First-principles data

According to hybrid DFT (HSE06), a Ti atom occupying a Si lattice site adjacent to the N interstitial in 4H-silicon carbide (No. 186) (4H polytype, charge 0, spin 1/2, on the quasi-cubic site of Si, about Cs symmetry, nucleus: C with 4 Si at 1.85 to 1.90 Å, 3.93 Å from the atom with the most spin, mean of 2 alike) has a smallest-magnitude principal component of the carbon-13 HFC tensor of 9.95 MHz, an A(¹³C) principal value (second largest in magnitude) of 10.0 MHz, an A(¹³C) principal value (largest in magnitude) of 18.0 MHz and a core-polarization contribution to the ¹³C isotropic hyperfine coupling constant of -2.41 MHz.

According to hybrid DFT (HSE06), Mg on a lattice site adjacent to O on a lattice site in cubic diamond (carbon) (charge -1, spin 1/2, about Cs symmetry, nucleus: C with 4 C at 1.53 to 1.54 Å, 3.7 Å from the atom with the most spin, mean of 2 alike) has a smallest-magnitude principal component of the carbon-13 HFC tensor of 10.4 MHz, an A(¹³C) principal value (second largest in magnitude) of 10.6 MHz, an A(¹³C) principal value (largest in magnitude) of 14.9 MHz and a core-polarization contribution to the ¹³C isotropic hyperfine coupling constant of -0.94 MHz.

According to hybrid DFT (HSE06), a C atom occupying an Al lattice site adjacent to a Ca atom occupying an Al lattice site in sapphire (aluminum oxide) (charge -1, spin 1/2, about C1 symmetry, nucleus: C with 3 O at 1.34 to 1.43 Å, part of the defect and with the most spin) has a smallest-magnitude principal component of the carbon-13 HFC tensor of 618 MHz, an A(¹³C) principal value (second largest in magnitude) of 620 MHz, an A(¹³C) principal value (largest in magnitude) of 844 MHz and a core-polarization contribution to the ¹³C isotropic hyperfine coupling constant of -72.4 MHz.